DFT results

formula, system, method, remark, result
N2O(ads) → NO(ads) + N(ads) on Me-amd-precovered (3.1 nm⁻²) Ru(0001), "1.59 nm² cell, Me-amd: N,N'-dimethylacetamidinate", RPBE//rev-vdW-DF2, "not checked against measurements; the layer rearranges into a higher form than its reference, and a lower one may exist", reaction energy with each species adsorbed separately -2.23 eV
non-crystalline In–Ga–Zn oxide with [In]:[Ga]:[Zn] = 3:1:1, "O atom (bonded to 3 In and 1 Ga; 3.10 Å from the defect) at an O vacancy (charge +2; the missing O was bonded to 2 In and 2 Zn; nearest metals Zn at 2.2 Å, In at 2.5 Å, Zn at 2.6 Å, In at 2.7 Å and Zn at 3.6 Å)", LAK on r2SCAN geometries, such values missed their lab check; a learned potential made the glass, ¹⁷O quadrupole coupling constant (C_Q) 4.21 MHz